PET-OMat-S (machine-learned potential) run on rhombohedral CdTi2C (#160) finished: ΔHf = -0.57 eV per atom
r2SCAN+SOC run on Pd4Al3 (Immm) finished: ΔHf = -0.74 eV per atom
HSE06 run on tetragonal Pb4CdTe5 (#87) finished: ΔHf = -0.45 eV per atom
HSE06 run on trigonal Mg3HgZn4Se8 (#156) (remark: doubtful: it includes the strain energy of another functional's geometry) finished: ΔHf = -0.99 eV per atom